* monoclinic Cu2In2Se3S in C2: DFT (r2SCAN) r2SCAN-BTE phonon thermal conductivity at 300 K, maximised over all directions 6.70 W/m·K
* tetragonal CuGa2AsSe2 in I-4m2: DFT (r2SCAN) r2SCAN-BTE phonon thermal conductivity at 300 K, maximised over all directions 10.79 W/m·K
* orthorhombic MgBe2Se3 in Cmc2_1, temperature: 300: r2SCAN+rVV10 r2SCAN-BTE phonon thermal conductivity at 300 K, maximised over all directions 20.57 W/m·K, average lattice thermal conductivity κL at 300 K without isotope scattering (Boltzmann transport equation, r2SCAN) 22.03 W/m·K, four-phonon (4ph) share of scattering among the phonons responsible for heat transport at 300 K from the Peierls–Boltzmann equation in r2SCAN 6.8 %, phonon mean free path at 50% cumulative lattice thermal conductivity at 300 K (BTE, r2SCAN) 166.7 nm, BTE-calculated LTC along the a axis at 300 K using r2SCAN 18.11 W/m·K, κL along b at 300 K (r2SCAN, phonon BTE) 20.28 W/m·K
* trigonal CaMgZnAs2 in P3m1, temperature: 300: r2SCAN+rVV10 r2SCAN-BTE phonon thermal conductivity at 300 K, maximised over all directions 5.34 W/m·K, average lattice thermal conductivity κL at 300 K without isotope scattering (Boltzmann transport equation, r2SCAN) 4.91 W/m·K, four-phonon (4ph) share of scattering among the phonons responsible for heat transport at 300 K from the Peierls–Boltzmann equation in r2SCAN 9.1 %, phonon mean free path at 50% cumulative lattice thermal conductivity at 300 K (BTE, r2SCAN) 22.3 nm, BTE-calculated LTC along the a axis at 300 K using r2SCAN 5.34 W/m·K, κL along b at 300 K (r2SCAN, phonon BTE) 5.34 W/m·K